| Crystal | Space group | Functional | Magnetic moment [μB per atom] |
|---|---|---|---|
| Ba7Fe7F34 | C2/m | r2SCAN+U | 0.12 |